| compound | system | method | remark | energy of the pair of substitutional Si and a vacancy on Ir sites above the most stable state of Si there [eV] |
|---|---|---|---|---|
| interfacial diffusion of Si along the Ti-terminated Ir(111)–TiN(111) coincidence boundary | matched at 16:13 surface cells, rotated by 13.9°, TiN strained by 0.8% and 0.8% | r2SCAN | this method missed its lab check; an idealized interface; metastable, as the host can rebuild around the defect | 1.03 |